{"compound": "substitutional sulfur defect (S_C) near the SiO₂-on-SiC interface (4H polytype, (112̄0) plane)", "system": "distance 2.2 Å from interface 1 into 4H-SiC", "method": "HSE06", "remark": "one site in one model; shallow levels aren't counted", "thermodynamically stable charge state with EF at the 4H-SiC valence band maximum [e]": 1, "equilibrium defect charge with EF aligned to the bottom of the conduction band of 4H-SiC [e]": 0.00}